Calculated properties

Cl on O's site next to Ta on Zr's site in monoclinic ZrO2 (P21/c) (charge -1, spin 1/2, on the O site with 3 Zr at a mean 2.09 Å, about C1 symmetry, nucleus: Zr with 7 O at 2.07 to 2.30 Å, 3.39 Å from the atom with the most spin) was studied in DD-PBE0 on HSE06 geometries (remark: this charge is never the stable one), where its N↑ − N↓ in the atom's Voronoi cell equals 0.005 electrons.

Interstitial Re in diamond cubic Si (Fd-3m) (charge 0, spin 1/2, about D2 symmetry, nucleus: Si with 4 Si at 2.35 to 2.36 Å, 4.5 Å from the atom with the most spin, mean of 4 alike, the lower in axial coupling's size of 2 such) was studied in hybrid DFT (HSE06), where its N↑ − N↓ in the atom's Voronoi cell equals 0.005 electrons, its s-orbital spin population in the atom's PAW sphere equals 0.001 electrons and its atomic p spin population ρp (PAW sphere) equals 0.001 electrons.

Within r2SCAN on HSE06 geometries, Ta on Hf's site next to interstitial H in HfO2 (Pca21) (charge -3, spin 1/2, about C1 symmetry, nucleus: O with 3 Hf at 2.10 to 2.24 Å and 1 Ta at 2.33 Å, 2.33 Å from the atom with the most spin) (remark: the electron may be partly the host's own) is found to have a N↑ − N↓ in the atom's Voronoi cell of 0.038 electrons.

A defect pair of a Zr atom occupying a Si lattice site and an Al atom occupying a Si lattice site (Zr_Si–Al_Si) in alpha-quartz SiO₂ (P3₂21) (charge 0, spin 1/2, about C1 symmetry, nucleus: Si with 4 O at 1.60 to 1.62 Å, 4.78 Å from the atom with the most spin) was studied in DD-PBE0 on HSE06 geometries (remark: HSE06, which gave the structure, may spread the hole too far), where its N↑ − N↓ in the atom's Voronoi cell equals 0.000 electrons.

Within PBEsol on HSE06 geometries, a defect pair of a Be atom occupying a Si lattice site and a B atom occupying a C lattice site (Be_Si–B_C) in 4H-SiC (4H polytype, charge -2, spin 1/2, on the hexagonal site of Si and the quasi-cubic site of C, about Cs symmetry, nucleus: Si with 3 C at 1.89 to 1.91 Å and 1 B at 1.91 Å, 1.91 Å from the atom with the most spin, mean of 2 alike) is found to have a N↑ − N↓ in the atom's Voronoi cell of 0.022 electrons.

Within hybrid DFT (HSE06), Sn on Ge's site next to a vacancy of Si in zinc-blende SiGe (F-43m) (an ordered alloy, charge -1, spin 1/2, about Cs symmetry, nucleus: Si with 3 Ge at 2.39 to 2.45 Å and 1 Sn at 2.73 Å, 4.25 Å from the atom with the most spin) (remark: sensitive to the k-mesh) is found to have a N↑ − N↓ in the atom's Voronoi cell of -0.032 electrons, a s-orbital spin population in the atom's PAW sphere of -0.005 electrons and an atomic p spin population ρp (PAW sphere) of -0.010 electrons.

A defect pair of a W atom occupying a Hf lattice site and a La atom occupying a Zr lattice site (W_Hf–La_Zr) in ordered Hf₀.₅Zr₀.₅O₂ (Pc) (polar orthorhombic phase, Hf and Zr in alternate (001) planes, charge -1, spin 1, about C1 symmetry, nucleus: Hf with 7 O at 2.02 to 2.26 Å, 3.47 Å from the atom with the most spin) was studied in hybrid DFT (HSE06), where its N↑ − N↓ in the atom's Voronoi cell equals 0.003 electrons and its atomic d spin population ρd (PAW sphere) equals 0.002 electrons.

An Au atom occupying an In lattice site (Au_In) in zincblende InP (F4̄3m) (charge +1, spin 3/2, about Td symmetry, nucleus: P with 1 Au at 2.45 Å and 3 In at 2.58 Å, 2.45 Å from the atom with the most spin, mean of 4 alike) was studied in PBEsol on HSE06 geometries (remark: the ground state is unsure; a mean over unlike nuclei or directions; not a gapped ground state in this method), where its N↑ − N↓ in the atom's Voronoi cell equals 0.267 electrons.

A Pt atom occupying a Ga lattice site (Pt_Ga) in zincblende GaP (F4̄3m) (charge +1, spin 1, about Cs symmetry, nucleus: Pt with 4 P at 2.31 to 2.34 Å, part of the defect and with the most spin) was studied in hybrid DFT (HSE06) (remark: the ground state is unsure), where its N↑ − N↓ in the atom's Voronoi cell equals 0.596 electrons, its s-orbital spin population in the atom's PAW sphere equals -0.003 electrons, its atomic p spin population ρp (PAW sphere) equals 0.039 electrons and its atomic d spin population ρd (PAW sphere) equals 0.381 electrons.

Within r2SCAN on HSE06 geometries, a defect pair of a H interstitial defect and a Si atom occupying a La lattice site (Hᵢ–Si_La) in hexagonal La₂O₃ (charge +1, spin 1/2, about C1 symmetry, nucleus: La with 7 O at 2.34 to 2.75 Å, 6.74 Å from the atom with the most spin) (remark: this charge is never the stable one; probably depends on the cell's size) is found to have a N↑ − N↓ in the atom's Voronoi cell of 0.007 electrons.

Within hybrid DFT (HSE06), an Ir atom occupying a Sn lattice site (Ir_Sn) in rutile SnO₂ (charge +2, spin 1/2, about D2h symmetry, nucleus: Sn with 6 O at 2.05 to 2.08 Å, 5.87 Å from the atom with the most spin, mean of 4 alike) is found to have a N↑ − N↓ in the atom's Voronoi cell of 0.000 electrons.

Within hybrid DFT (HSE06), a defect pair of the N self-interstitial and a Si atom occupying an Al lattice site (Nᵢ–Si_Al) in wurtzite AlN (charge -1, spin 1/2, about C1 symmetry, nucleus: Si with 4 N at 1.71 to 1.85 Å, part of the defect and with the most spin) (remark: this charge is never the stable one) is found to have a N↑ − N↓ in the atom's Voronoi cell of 0.318 electrons, a s-orbital spin population in the atom's PAW sphere of 0.036 electrons, an atomic p spin population ρp (PAW sphere) of 0.072 electrons and an atomic d spin population ρd (PAW sphere) of 0.035 electrons.

A substitutional Fe atom (Fe_Ge) in diamond-cubic Ge (Fd3̄m) (at the measured lattice, charge -2, spin 2, about D2d symmetry, nucleus: Ge with 4 Ge at 2.44 to 2.45 Å, 7.99 Å from the atom with the most spin, mean of 4 alike) was studied in PBEsol on HSE06 geometries (remark: another electronic state than HSE06's), where its N↑ − N↓ in the atom's Voronoi cell equals 0.010 electrons.

Within r2SCAN on HSE06 geometries, a substitutional Os atom (Os_C) in cubic C (Fd3̄m) (charge +1, spin 1/2, about D2d symmetry, nucleus: C with 4 C at 1.54 to 1.56 Å, 2.97 Å from the atom with the most spin, mean of 8 alike) (remark: another electronic state than HSE06's) is found to have a N↑ − N↓ in the atom's Voronoi cell of 0.000 electrons.

Within PBEsol on HSE06 geometries, an Ir interstitial defect (Irᵢ) in beta-Si₃N₄ (charge +2, spin 1/2, about Ci symmetry, nucleus: Si with 4 N at 1.70 to 1.78 Å, 2.84 Å from the atom with the most spin, mean of 2 alike) is found to have a N↑ − N↓ in the atom's Voronoi cell of 0.001 electrons.

Within DD-PBE0 on HSE06 geometries, a defect pair of an O-site vacancy and a F atom occupying an O lattice site (V_O–F_O) in hafnon (HfSiO₄) (charge 0, spin 1/2, about Cs symmetry, nucleus: Hf with 6 O at 2.09 to 2.26 Å and 1 F at 2.27 Å, 3.05 Å from the atom with the most spin) (remark: this charge is never the stable one) is found to have a N↑ − N↓ in the atom's Voronoi cell of 0.171 electrons.

Within DD-PBE0 on HSE06 geometries, a Rh atom occupying a Ga lattice site (Rh_Ga) in wurtzite GaN (P6₃mc) (charge 0, spin 1, about C3v symmetry, nucleus: Ga with 4 N at 1.94 to 1.96 Å, 3.22 Å from the atom with the most spin, mean of 3 alike) is found to have a N↑ − N↓ in the atom's Voronoi cell of 0.005 electrons.